Computed values

| compound | case | method | remark | min. Sn-O bond distance [angstrom] | max. Sn-O bond distance [angstrom] | substrate–adsorbate bond distance d(Sn–O) [angstrom] |
|---|---|---|---|---|---|---|
| hydroxylated SnO2(110) surface of rutile carrying 4.7 terminal plus 4.7 bridging OH per nm² | surface Sn atom (bonded to 5 O, and to O of the adsorbate; 2.0 Å below the adsorbate-free surface's top heavy atom) beside the adsorbed product of the step OH* + MeSO3H → O3SMe* + H2O, at a coverage of 0.78/nm² | r2SCAN+rVV10 | the product may have lower forms | 2.04 | 2.07 | 2.07 |